1. Pd1 Zn1 Zr1 (P63/mmc, No. 194): r²SCAN Pd quadrupolar coupling constant CQ (absolute value) 153 MHz, highest Pd NQR frequency 45.8 MHz, electric field gradient Vzz at Zn 5.85 ×10²¹ V/m², η of the EFG at Zn 0.00, Zn quadrupolar coupling constant CQ (absolute value) 17.3 MHz, highest Zn NQR frequency 5.18 MHz
2. B1 Eu1 Li1 S3 (Pnma, No. 62): r²SCAN Eu quadrupolar coupling constant CQ (absolute value) 74.8 MHz, highest Eu NQR frequency 21.4 MHz, electric field gradient Vzz at B 2.03 ×10²¹ V/m², η of the EFG at B 0.04, B quadrupolar coupling constant CQ (absolute value) 1.99 MHz, highest B NQR frequency 0.994 MHz
3. Au3 Ca1 Ge1 (P4/nmm, No. 129): r²SCAN Ge quadrupolar coupling constant CQ (absolute value) 7.96 MHz, highest Ge NQR frequency 1.33 MHz
4. Ga1 Sb2 Y6 (P-62m, No. 189): r2SCAN+rVV10 Sb quadrupolar coupling constant CQ (absolute value) 5.40 MHz, highest Sb NQR frequency 1.62 MHz
5. As2 O8 Rb1 Sb1 (P-3, No. 147): r²SCAN Sb quadrupolar coupling constant CQ (absolute value) 18.4 MHz, highest Sb NQR frequency 5.52 MHz, electric field gradient Vzz at As -13.2 ×10²¹ V/m², η of the EFG at As 0.00, As quadrupolar coupling constant CQ (absolute value) 99.5 MHz, highest As NQR frequency 49.8 MHz
6. Be1 N2 Th1 (Cmcm, No. 63): r²SCAN Th quadrupolar coupling constant CQ (absolute value) 632 MHz, highest Th NQR frequency 169 MHz
7. Ba3MgGa (Cmcm): r2SCAN+rVV10 Ga quadrupolar coupling constant CQ (absolute value) 2.23 MHz, highest Ga NQR frequency 1.15 MHz
8. Ba1 Ni1 Pu2 S4 (Cmcm, No. 63): r²SCAN Ni quadrupolar coupling constant CQ (absolute value) 8.05 MHz, highest Ni NQR frequency 4.61 MHz
9. Li2Ga3SbO8 (R-3m): r²SCAN Ga quadrupolar coupling constant CQ (absolute value) 25.0 MHz, highest Ga NQR frequency 13.2 MHz, electric field gradient Vzz at Sb -6.51 ×10²¹ V/m², η of the EFG at Sb 0.00, Sb quadrupolar coupling constant CQ (absolute value) 85.4 MHz, highest Sb NQR frequency 25.6 MHz
10. As1 Bi2 Ca2 Sc2 (I4/mmm, No. 139): r2SCAN+rVV10 Sc quadrupolar coupling constant CQ (absolute value) 47.2 MHz, highest Sc NQR frequency 10.0 MHz, electric field gradient Vzz at Bi -17.1 ×10²¹ V/m², η of the EFG at Bi 0.00, Bi quadrupolar coupling constant CQ (absolute value) 175 MHz, highest Bi NQR frequency 29.1 MHz
11. C6H6BIO2 (P-1): r2SCAN+rVV10 I quadrupolar coupling constant CQ (absolute value) 1742 MHz, highest I NQR frequency 521 MHz
12. KYCu2O4 (P4/mmm): r2SCAN+U O quadrupolar coupling constant CQ (absolute value) 6.98 MHz, highest O NQR frequency 2.04 MHz
13. Ir1 Ru1 Ti2 (P4/mmm, No. 123): r²SCAN Ru quadrupolar coupling constant CQ (absolute value) 5.73 MHz, highest Ru NQR frequency 1.72 MHz
14. Ca1 Ga3 Sc1 (Cmcm, No. 63): r²SCAN Sc quadrupolar coupling constant CQ (absolute value) 8.94 MHz, highest Sc NQR frequency 1.91 MHz
15. C6H3ONCl4 (P-1, No. 2): r2SCAN+rVV10 N quadrupolar coupling constant CQ (absolute value) 2.03 MHz, highest N NQR frequency 1.80 MHz
16. strontium hexafluoroarsenate (Sr(AsF6)2) (I-42d, No. 122): r²SCAN As quadrupolar coupling constant CQ (absolute value) 44.9 MHz, highest As NQR frequency 22.5 MHz
17. As1 Co1 O6 Pt1 (P-31c, No. 163): r2SCAN+U As quadrupolar coupling constant CQ (absolute value) 24.9 MHz, highest As NQR frequency 12.4 MHz, electric field gradient Vzz at O -11.8 ×10²¹ V/m², η of the EFG at O 0.41, O quadrupolar coupling constant CQ (absolute value) 7.33 MHz, highest O NQR frequency 2.13 MHz
18. Gd16 In4 Ir4 O1 (F-43m, No. 216): r²SCAN O quadrupolar coupling constant CQ (absolute value) 0.062 MHz, highest O NQR frequency 0.017 MHz
19. Br8 K3 Mg1 Na3 (R-3m, No. 166): r2SCAN+rVV10 Na quadrupolar coupling constant CQ (absolute value) 0.712 MHz, highest Na NQR frequency 0.362 MHz, electric field gradient Vzz at Mg 0.117 ×10²¹ V/m², η of the EFG at Mg 0.00, Mg quadrupolar coupling constant CQ (absolute value) 0.564 MHz, highest Mg NQR frequency 0.169 MHz
20. Cr2 In1 Mn1 O6 (P1, No. 1): r2SCAN+U In quadrupolar coupling constant CQ (absolute value) 155 MHz, highest In NQR frequency 23.9 MHz
21. Al4 Cu2 La1 Ni1 (R-3m, No. 166): r²SCAN Ni quadrupolar coupling constant CQ (absolute value) 4.27 MHz, highest Ni NQR frequency 2.14 MHz, electric field gradient Vzz at Cu -0.78 ×10²¹ V/m², η of the EFG at Cu 0.00, Cu quadrupolar coupling constant CQ (absolute value) 4.13 MHz, highest Cu NQR frequency 2.07 MHz
22. K2MnF5·H2O (P21/m, No. 11): r2SCAN+U O quadrupolar coupling constant CQ (absolute value) 8.38 MHz, highest O NQR frequency 2.25 MHz, electric field gradient Vzz at H 3.68 ×10²¹ V/m², η of the EFG at H 0.11, H quadrupolar coupling constant CQ (absolute value) 0.254 MHz, highest H NQR frequency 0.197 MHz
23. Cr1 Li2 N3 Sr1 (Pbca, No. 61): r²SCAN Cr quadrupolar coupling constant CQ (absolute value) 13.3 MHz, highest Cr NQR frequency 7.02 MHz
24. Cs1 O6 Ta1 Te1 (P312, No. 149): r²SCAN Ta quadrupolar coupling constant CQ (absolute value) 825 MHz, highest Ta NQR frequency 177 MHz, electric field gradient Vzz at Te -0.31 ×10²¹ V/m², η of the EFG at Te 0.00, electric field gradient Vzz at O 9.37 ×10²¹ V/m², η of the EFG at O 0.14
25. Ba2InUO6 (I4/m): r2SCAN+U In quadrupolar coupling constant CQ (absolute value) 2.05 MHz, highest In NQR frequency 0.342 MHz
26. Cd1 Cl6 Cr1 K1 (P-31c, No. 163): r2SCAN+U+rVV10 Cl quadrupolar coupling constant CQ (absolute value) 20.2 MHz, highest Cl NQR frequency 11.6 MHz
27. Zr2TiAuO (P4/mmm): r²SCAN Ti quadrupolar coupling constant CQ (absolute value) 13.9 MHz, highest Ti NQR frequency 2.87 MHz, electric field gradient Vzz at O -0.89 ×10²¹ V/m², η of the EFG at O 0.77, O quadrupolar coupling constant CQ (absolute value) 0.550 MHz, highest O NQR frequency 0.151 MHz
28. Cu2 In1 S4 V1 (Ama2, No. 40): r²SCAN V quadrupolar coupling constant CQ (absolute value) 0.808 MHz, highest V NQR frequency 0.170 MHz
29. Al1 Ca3 Na3 P4 (P63mc, No. 186): r²SCAN Ca quadrupolar coupling constant CQ (absolute value) 1.27 MHz, highest Ca NQR frequency 0.261 MHz, electric field gradient Vzz at Al 0.89 ×10²¹ V/m², η of the EFG at Al 0.00, Al quadrupolar coupling constant CQ (absolute value) 3.16 MHz, highest Al NQR frequency 0.948 MHz
30. Ni1 Zn4 (I4/m, No. 87): r²SCAN Zn quadrupolar coupling constant CQ (absolute value) 8.00 MHz, highest Zn NQR frequency 2.14 MHz
31. Bi2 I1 O4 Tm1 (P4/mmm, No. 123): r²SCAN O quadrupolar coupling constant CQ (absolute value) 3.83 MHz, highest O NQR frequency 1.04 MHz, electric field gradient Vzz at I 15.9 ×10²¹ V/m², η of the EFG at I 0.00, I quadrupolar coupling constant CQ (absolute value) 265 MHz, highest I NQR frequency 79.4 MHz
32. Pd9 Sb2 Sr1 (I41/amd, No. 141): r²SCAN Sb quadrupolar coupling constant CQ (absolute value) 127 MHz, highest Sb NQR frequency 36.5 MHz